formula  space group  case  method  result
Sc9Al3O2  P-3m1  -2.4% uniaxial strain along [11-20]  r2SCAN  average strain perpendicular to the loading direction 0.575 %
PbGe2Si5  Pmm2  at p = 8 GPa  PBEsol  mean atomic volume 21 Å^3/atom